First-principles data

formula	case	method	remark	transition-state destabilisation relative to the clean surface, both energies referenced to the gas (positive = less stable) [eV]
the reaction HI* → H* + I* on Ru(0001) precovered with 1.9 (MeCp) per nm²	1.59 nm² cell	optB88-vdW//rev-vdW-DF2	the same calculation in rev-vdW-DF2 missed its lab check on clean surfaces' barriers; the clean surface's value is doubtful; the clean surface's cell may differ in width	0.21
reaction Mo(acac)3* + O* → Mo(acac)2* + CH3C(O)2CHC(CH3)O* on Mo(110) precovered with 6.8 O per nm²	1.75 nm² cell, acac: acetylacetonate	RPBE//rev-vdW-DF2	a lower path, on which other bonds change too, may exist; the clean surface's cell may differ in width; the clean surface's value is doubtful	2.31
the reaction Rh(EtCp)(cod)* → Rh(EtCp)* + cod* on Rh(111) precovered with 5.7 NH per nm²	1.57 nm² cell, cod: 1,5-cyclooctadiene	RPBE//rev-vdW-DF2	the barrier may be too high, as the path starts above the reactants' lowest state; DFT didn't follow the whole path; it binds differently on the clean surface; the clean surface's value is doubtful	1.38